Q: What does HSE03 give for CuPt-ordered InP₀.₅As₀.₅ (R3m, no. 160) (-1.5% (0001) biaxial strain)?
A: The theoretical energy gap is 0.52 eV.

Q: What does GGA-PBEsol give for ordered Ge₀.₄Si₀.₆ (C2/m, no. 12) (-2% (001) biaxial strain)?
A: The E(ε) − E(0) is 9.423 meV per atom and the half-trace of the in-plane stress tensor (compression negative) is -3.626 GPa.

Q: What does PBE+U give for RhCo₃O₆ (Pc, no. 7)?
A: The largest single-site spin moment (m_max) is 2.430 μB.

Task: estimate the GGA-PBEsol result for BaCaHf₂O₆ (P4/mmm, no. 123).
Answer: electron band mass 0.48 m₀

Q: What does WC give for an ultrathin sheet of Sb₂SeTe₂ (+1.5% uniaxial strain along the shortest lattice vector) (remark: doubtful)?
A: The ionization potential (IP) is 5.03 eV.

Task: estimate the rSCAN result for wurtzite magnesium selenide.
Answer: theoretical min. direct gap 3.304 eV
When MgSe (zinc blende, F-43m) is measured, the band gap is 4.05 eV (300 K).

Q: What does rev-vdW-DF2 give for ZrTi₃NbN₅ (I4mm, no. 107)?
A: The electronic DOS in a window of about ±0.2 eV centered on the Fermi energy is 0.386 states/eV per atom.

Task: estimate the GGA-PBE result for ordered WS₀.₇₅Se₁.₂₅ (P3m1, no. 156) (15% unlike-species pairs, P3m1 ordering) (remark: doubtful: it includes the strain energy of another functional's geometry).
Answer: E_rel (reference: P3m1 ordering, 30% unlike pairs) 1.801 meV per atom

Task: estimate the GGA-PBE result for MoAl2 (I41/amd) (+2% biaxial strain in the (001) plane, other dimensions held).
Answer: theoretical energy gap 0.00 eV
In experiments on unstrained MoAl2 (phase not stated), the band gap is 0 eV (metallic, no gap).

Q: What does GGA-PBEsol give for NaScMn₄As₄ (C2/m, no. 12)?
A: The shortest As–neighbor distance in the first coordination shell is 2.336 Å and the longest As–X distance (X = first-shell neighbor) is 3.005 Å.

Task: estimate the HSE06 hybrid DFT result for TiV2NbO8 (Cmmm) (+2.4% biaxial strain in the (100) plane, other dimensions held).
Answer: total magnetic moment per atom 0.25 Bohr magnetons per atom

Q: What does r2SCAN0 give for SnCd2F6 (Cmcm) (remark: doubtful: it includes the strain energy of another functional's geometry)?
A: The total-energy difference E − E(ordered I4/mmm) is -1.493 meV per atom.

Task: estimate the PET-OMat-S (machine-learned potential) result for PbSi₃C₄ (P3m1, no. 156) (remark: without LO-TO splitting).
Answer: highest optical phonon frequency at Γ 879 1/cm

Q: What does GGA-PBE give for InGa₂Al₃N₆ (Cm, no. 8) (+2.4% (010) biaxial strain, out-of-plane dimension fixed)?
A: The E(ε) − E(0) is 16.61 meV per atom and the half-trace of the in-plane stress tensor (compression negative) is 9.088 GPa.

Task: estimate the GGA-PBE result for TiSi₂O₆ (C222, no. 21) (+4.5% [001]/[100] shear strain).
Answer: mean distance to the closest neighbouring atom 1.659 Å, shortest Ti–neighbor distance in the first coordination shell 1.813 Å and longest Ti–X distance (X = first-shell neighbor) 1.825 Å

Q: What does GGA-PBEsol give for ordered Sc₀.₇₅Ga₀.₂₅N (R3̄m, no. 166)?
A: The compression modulus is 216 GPa.